Q: What does harmonic transition-state theory on optB88-vdW//rev-vdW-DF2 give for the reaction SiI3N(C(CH3)(NCH(CH3)2))(CH(CH3)2)* → iPr-amd* + SiI3* on Ni/Si-terminated NiSi(010) (axes b < a < c) (iPr-amd: N,N'-diisopropylacetamidinate) (remark: the same calculation in rev-vdW-DF2 missed its lab check on barriers; an adsorbate has partly split; the surface itself rearranges; a lower path, on which other bonds change too, may exist; only an estimate, as no saddle converged; further bonds break past the saddle)?
A: The log10 of the backward rate constant in s⁻¹ (300 °C, per site at unit coverages) is -17.0.

Task: estimate the r2SCAN on HSE06 geometries result for the B_{C}-Be_{Si} complex in 4H-SiC (4H polytype, charge -2, spin 1/2, on the hexagonal site of Si and the quasi-cubic site of C, about Cs symmetry, nucleus: C with 4 Si at 1.87 to 1.91 Å, 3.07 Å from the atom with the most spin, mean of 2 alike) (remark: in a test radical the isotropic part was over 25% off the all-electron value).
Answer: isotropic ¹³C hyperfine coupling a 19.1 MHz and axial ¹³C hyperfine coupling b (A∥ = a + 2b) 4.12 MHz

Q: What does HSE06 on r2SCAN+rVV10 geometries give for oxygen-deficient ferroelectric o-phase Hf0.5Zr0.5O2 (Pca2_1), uncompensated, O-site vacancy fraction 1.56% ((111) film under 0% biaxial strain, one quasirandom Hf16Zr16O63 supercell, lowest of the unconstrained polarization-reversal paths found, 32 f.u. reversed) (remark: not checked against measurements; a path that begins at a vacancy wasn't tried)?
A: The switching barrier is 56.6 meV per formula unit.

Q: What does r2SCAN on r2SCAN+rVV10 geometries give for the reaction Si-O + NH3 → Si-NH2 + H-O of one molecule with one Si-O bond in amorphous Zn2SiO4 (at the bond with the lowest transition state found) (remark: barely checked against measurements; a learned potential made the glass; probably about 0.2 eV too low, to judge by coupled cluster on molecules; the search is unsure in glasses with a metal; includes the molecule's move from another atom, where it may react more easily)?
A: The activation barrier (from the molecule's lowest state beside the bond) is 1.11 eV.